DFT results

Formula	System	Theory	Remark	Equilibrium charge state at any Fermi energy within the band gap of bixbyite-phase In<sub>2</sub>O<sub>3</sub> [e]
Sn_In near the a-Al<sub>2</sub>O<sub>3</sub>/bixbyite In<sub>2</sub>O<sub>3</sub>(001) interface	in the bixbyite In<sub>2</sub>O<sub>3</sub> region, d = 3.7 Å from interface 1	DFT-r2SCAN	one site in one model; shallow levels aren't counted	1